{"formula": "m-zirconia", "case": "La incorporated on the Zr sublattice (La_Zr)", "xc": "DD-RSH-CAM", "off-center distance of the La dopant, charge state +1 [Å]": 0.14}